Calculated properties

rev-vdW-DF2 run on Ru(Me-amd)2(CO)2 adsorbed on Ru(10-15) precovered with 5.9 NH per nm², 1.69 nm² cell, Me-amd: N,N'-dimethylacetamidinate (remark: this method missed its lab check on clean surfaces; the layer rearranges into a higher form than its reference, and a lower one may exist; an adsorbed state may be short-lived; the search may have missed a lower arrangement of the layer) finished: change in adsorbate binding energy from the clean surface (positive = weakened, negative = strengthened) = 2.78 eV
RPBE//rev-vdW-DF2 run on H2O adsorbed on Mo(110) precovered with 1.7 PhEt per nm², 1.75 nm² cell, PhEt: ethylbenzene (remark: the same calculation in rev-vdW-DF2 missed its lab check on clean surfaces; the search may have missed a lower arrangement of the layer; the clean surface's cell may differ in width) finished: change in adsorbate binding energy from the clean surface (positive = weakened, negative = strengthened) = 0.18 eV
r2SCAN+rVV10//rev-vdW-DF2 run on H2O coadsorbed with acac on Rh(111) (acac preadsorbed at 1.9 nm⁻²), 1.57 nm² cell, acac: acetylacetonate (remark: the same calculation in rev-vdW-DF2 missed its lab check on clean surfaces; the slab's lower magnetic state isn't used; the clean surface's cell may differ in width) finished: change in adsorbate binding energy from the clean surface (positive = weakened, negative = strengthened) = -0.32 eV